Simulation summary

DFT-PBEsol run on Ga5P3Se3 [#25] finished: calculated minimum direct band gap = 0.694 eV
DFT-HSE06 run on BeAgVO4 [I-4] finished: calculated minimum direct band gap = 3.945 eV
GW (G0W0 from r2SCAN) run on SnBaTe2 [#166] finished: calculated minimum direct band gap = 1.879 eV
DFT-PBEsol run on Ca6S5Se [#12], at 8 GPa finished: calculated minimum direct band gap = 2.538 eV
HSEsol run on SnGe5 [#44], (010) biaxial strain, ε = +3% (remark: doubtful) finished: calculated minimum direct band gap = 0.244 eV
MVS run on ZnS [P3m1], +2% biaxial strain in the (11-20) plane finished: calculated minimum direct band gap = 3.108 eV; vs measured: unstrained ZnS (sphalerite, F-43m): band gap = 3.6 eV
revTPSS run on Sc2AgAsSe2 [#119], +3% [100] uniaxial strain finished: calculated minimum direct band gap = 1.501 eV
DFT-HSE06 run on Ga7PAs6 [#119] finished: calculated minimum direct band gap = 1.455 eV, direction-averaged hole mass m_h (harmonic mean) = 0.147 m_e
DFT-r2SCAN run on AlYSi2O7 [#5] finished: calculated minimum direct band gap = 5.667 eV
GW (G0W0 from PBE) run on potassium chloride finished: calculated minimum direct band gap = 8.234 eV; vs measured: band gap = 8.7 eV
B3PW91 run on Bi2BaNa4 [#166] finished: calculated minimum direct band gap = 0.925 eV
GW (G0W0 from r2SCAN) run on Sr2SbSnP [#11] finished: calculated minimum direct band gap = 1.431 eV
DFT-HSE06 run on Li2K2SeTe [#99], +2.4% strain along the [110] axis, no transverse cell relaxation finished: calculated minimum direct band gap = 3.163 eV, energy difference ΔE with respect to the unstrained lattice = 2.154 meV/atom, longitudinal stress in uniaxial tension (+) or compression (−) = 1.024 GPa
HSE06+D3(BJ) run on HfTiS6 [Pm] finished: calculated minimum direct band gap = 1.502 eV
RS-DDH run on zinc-blende gallium(III) nitride [#216], (110) biaxial strain, ε = +3% finished: calculated minimum direct band gap = 2.455 eV; vs measured: unstrained GaN (zincblende, F-43m): band gap = 3.3 eV (0 K, direct)
DFT (LDA) run on HgAgNaSiTe4 [#82] finished: calculated minimum direct band gap = 0.564 eV
DD-RSH-CAM run on MgBe3SeTe3 [#160] finished: calculated minimum direct band gap = 2.868 eV
mTASK run on TlSrRbCl6 [#149], constrained to the CsSrTlCl6 lattice finished: calculated minimum direct band gap = 3.671 eV
DFT-HSE06 run on CdPb2S2Se [#8], (001) biaxial strain, ε = +3% finished: calculated minimum direct band gap = 1.604 eV
SCAN run on 2H-silicon carbide [#186], -0.5% [11-20] uniaxial strain finished: calculated minimum direct band gap = 4.490 eV; vs measured: unstrained SiC (3C, F-43m): smallest direct gap = 5.8 eV (X5v-X1c critical point transition, assigned with band calculation, reflectivity)
GW (G0W0 from HSE06) run on Al2TeSe4 [#87], -1% [110] uniaxial strain finished: calculated minimum direct band gap = 3.127 eV
DFT-PBEsol run on ZnRa2TeO6 [#225] finished: calculated minimum direct band gap = 0.444 eV
GW (G0W0 from HSE06) run on zirconium(IV) nitride [#166] finished: calculated minimum direct band gap = 1.950 eV; vs measured: Zr3N4 (cubic (c-Zr3N4), I-43d): band gap = 1.6 eV
DD-RSH-CAM run on AgNaO2 [#12] finished: calculated minimum direct band gap = 3.889 eV
DFT-HSE06 run on Zn4OTe3 [P-43m], +1.5% biaxial strain in the (001) plane (remark: doubtful) finished: calculated minimum direct band gap = 0.476 eV
B3PW91 run on Ga5InP6 [#25] finished: calculated minimum direct band gap = 2.605 eV
DFT-r2SCAN run on GeC [P-6m2], -2% biaxial strain in the (0001) plane finished: calculated minimum direct band gap = 2.156 eV
DD-RSH-CAM+SOC run on Sr4Sb2O [I4mm] finished: calculated minimum direct band gap = 1.639 eV
DFT (LDA) run on K4RbCsTe2H2 [#139], -1.5% [110] uniaxial strain finished: calculated minimum direct band gap = 2.123 eV
DFT-r2SCAN run on BaCaOSe [P63mc], on the lattice of BaCaOS finished: calculated minimum direct band gap = 3.692 eV
DFT-PBEsol run on strontium bromide [#136], constrained to the CaBr2 lattice finished: calculated minimum direct band gap = 4.683 eV
DFT-HSE06 run on TiHf2SiC4 [#156], at 4 GPa finished: calculated minimum direct band gap = 1.793 eV